trigonal SrCa₂Sb₂ [P3̄m1, #164] | HSEsol | energy of formation: -1.19 eV per atom
hexagonal Hf₂InB [P6₃/mmc, #194] | DFT-r2SCAN | energy of formation: -0.52 eV per atom
monoclinic Ca₃LaO₄ [C2/m, #12] | DFT-r2SCAN | energy of formation: -3.09 eV per atom
monoclinic Ga₂Si₂O₇ [C2/c, #15] | r2SCAN+rVV10 | energy of formation: -2.62 eV per atom
orthorhombic CsTeF₅ [Pbcm, #57] | r2SCAN+rVV10 | energy of formation: -2.61 eV per atom
Nd3AlC [Pm-3m] | DFT-r2SCAN | energy of formation: -0.30 eV per atom
Pt2Mo-type VNi₂ [Immm, #71] | r2SCAN+rVV10 | energy of formation: -0.23 eV per atom
orthorhombic Er₅As₄Se [Immm, #71] | r2SCAN+rVV10 | energy of formation: -1.91 eV per atom